monoclinic HfO₂ (P2₁/c), Si at the Hf position paired with interstitial H (Si_Hf–Hᵢ), total magnetic moment 0 μB for q = +1 and 1 μB for q = 0 by HSE06 hybrid DFT (remark: one charge is never the lowest (negative U)) => configuration-coordinate difference ΔQ between the q = +1 and q = 0 equilibrium geometries 5.16 amu^½ Å, max. atomic displacement, +1/0 0.60 Å
monoclinic GaInO₄Zn (P2/m), Li at the Zn position paired with Sn at the In position (LiZn–SnIn), cation-ordered structure, In site coordinated by 6 O, average distance 2.19 Å, total magnetic moment 1 μB for q = +1 and 0 μB for q = 0, metastable configuration for q = +1 by DD-r2SCAN (remark: the pair isn't bound at some charges) => configuration-coordinate difference ΔQ between the q = +1 and q = 0 equilibrium geometries 2.97 amu^½ Å, max. atomic displacement, +1/0 0.17 Å
wurtzite AlN, Si at the Al position paired with the Al vacancy (SiAl–VAl), total magnetic moment 2 μB for q = 0 and 1 μB for q = -1 by r2SCAN meta-GGA => configuration-coordinate difference ΔQ between the q = 0 and q = -1 equilibrium geometries 0.97 amu^½ Å, max. atomic displacement, 0/-1 0.09 Å
4H-CSi, P at the Si position paired with the C vacancy (PSi–VC), C(k) and Si(k) sites, spin moment 1 μB in the +2 charge state and 0 μB in the +1 charge state, with the +1 state in a metastable geometry by HSE06 hybrid DFT => configuration-coordinate difference ΔQ between the q = +2 and q = +1 equilibrium geometries 1.21 amu^½ Å, max. atomic displacement, +2/+1 0.11 Å
ordered Hf₀.₅Zr₀.₅O₂ (Pc), Mg at the Hf position paired with the O vacancy (MgHf–VO), O site, 2 Hf + 1 Zr neighbours at a mean 2.11 Å, net moment 1 μB at charge -1 and 0 μB at charge -2, metastable form at charge -2 by HISS => configuration-coordinate difference ΔQ between the q = -1 and q = -2 equilibrium geometries 2.55 amu^½ Å, max. atomic displacement, -1/-2 0.16 Å